Crystal; Case; Functional; Remark; (-1/-2) charge transition level above the VBM of amorphous In3GaZn2O8 [eV]
O_i near the a-Al2O3/a-In3GaZn2O8 interface; site 6.2 Å deep on the a-In3GaZn2O8 side of interface 2, coordination 1 In + 2 O for q = +2, 2 In + 1 Zn for q = -2; TASK; "one site in one model; a metastable level in HSE06; the glass itself may hold the carrier; the defect moves or rebonds away from this site; not converged with the cell's size; its depth differs with its charge; the same calculation in HSE06 missed its lab check"; 0.51